Computed values

Within r2SCAN meta-GGA, Zr4PtCu (I422) is found to have a formation energy from the elements of -0.49 eV per atom.
monoclinic Sc2SnSeS3 (Cm) was studied in r2SCAN meta-GGA, where its formation energy from the elements equals -1.63 eV per atom.